Calculated properties

According to r²SCAN, B on Si's site with added H near the interface of SiO2 on Si(001) (model 3) (3.5 Å into the Si from interface 1) (remark: one site in one model; shallow levels aren't counted) has an equilibrium charge state at E_F = E_VBM of Si of 0.00 e and a q(E_F = E_C), Si of -1 e. At the binary-encounter-Bethe (BEB) theory on G0W0 levels//ωB97X-D3(BJ) level, gaseous GeEt2Cl2 (name: dichlorodiethylgermane) (remark: this method missed its lab check) shows a maximum of the total ionization cross section σ_ion(E) for electron collisions of 22.2 Å².